DFT results

| formula | case | method | minimum Br–Be interatomic distance in charge state 0 [Å] | off-center displacement of Br (charge state 0) [Å] | minimum Br–Be interatomic distance in charge state -1 [Å] | off-center displacement of Br (charge state -1) [Å] |
|---|---|---|---|---|---|---|
| alpha-BeO | substitutional bromine impurity at the oxygen site | r2SCAN meta-GGA | 2.04 | 0.06 | 2.03 | 0.06 |